Calculated properties

Formula & Space group & System & Functional & Result \\
\hline
AuIn$_{2}$ & Fm$\bar{3}$m, No. 225 & Li$_\text{Au}$ defect, site fraction 1/8 & r2SCAN & energy of substitution 0.68 eV \\
Pt$_{3}$Ag$_{3}$Te$_{8}$ & R$\bar{3}$m, No. 166 & Pt$_\text{i}^{0}$ defect, 28-atom simulation cell, with respect to the elemental phases & r2SCAN & formation enthalpy -0.23 eV \\
Ga$_{2}$SeS & - & Se$_\text{Ga}^{0}$ defect (next to 1 Ga, 1 S and 2 Se) in a sheet, 32-atom supercell & HISS & computed ε(lowest unoccupied) − ε(highest occupied) 1.411 eV; net magnetic moment of the simulation cell (spin only) 1 μB; highest spin moment of any atom 0.454 μB \\
In$_{2}$PBi & I$\bar{4}$2d, No. 122 & Sb$_\text{Bi}$ defect, site fraction 1/8 & r2SCAN+D3(BJ)-ATM & energy of substitution -0.35 eV \\
Pd$_{4}$Te$_{5}$S$_{3}$ & P3m1, No. 156 & Te$_\text{S}^{0}$ defect (site 3 of 3), 36-atom supercell & r2SCAN+rVV10 & average outward relaxation of the first-neighbor shell around the defect 0.089 angstrom; max. displacement of host atoms 0.217 angstrom \\
Mg$_{2}$Cu$_{4}$Si$_{2}$S$_{2}$SbTe$_{5}$ & P1, No. 1 & two solute atoms far from each other & r2SCAN & energy change ΔE on forming the pair from isolated defects -0.044 eV \\
MgCdSe$_{2}$ & P$\bar{4}$m2, No. 115 & As$_\text{Se}$ defect, site fraction 1/16 & r2SCAN & energy of substitution 2.68 eV \\
hexagonal WN & P$\bar{6}$m2, No. 187 & Mg$_\text{W}$ defect, site fraction 1/18 & PBEsol & energy of substitution -2.75 eV \\
SrAg$_{6}$Zn$_{6}$ & C2/m, No. 12 & V$_\text{Zn}^{0}$ defect (site 1 of 2), 26-atom simulation cell, with respect to the elemental phases & PBEsol & formation enthalpy 0.93 eV \\
V$_{4}$ZnGeC$_{2}$(11$\bar{2}$0) surface & P$\bar{6}$m2, No. 187 & 4.4 Å thick & r2SCAN+rVV10 & specific surface energy 2.78 J/m² \\
Sc$_{2}$AuAg$_{3}$ & P4mm, No. 99 & - & r2SCAN+SOC & density of electronic states g(E) within roughly 0.4 eV on either side of the Fermi level 0.350 states/eV per atom \\
ZrTiNi$_{2}$Si$_{2}$ & Amm2, No. 38 & - & r2SCAN & cell volume per atom 14.7 Å³/atom \\